Calculated properties

Sr1 Te2 in I4/mcm; DFT (r2SCAN); elastic constant C33 54.33 GPa; elastic constant C44 20.04 GPa; Poisson's ratio (Hill average) 0.250; longitudinal speed of sound in a polycrystal 3.409 km/s; transverse speed of sound in a polycrystal 1.969 km/s; elastic Debye temperature 198.4 K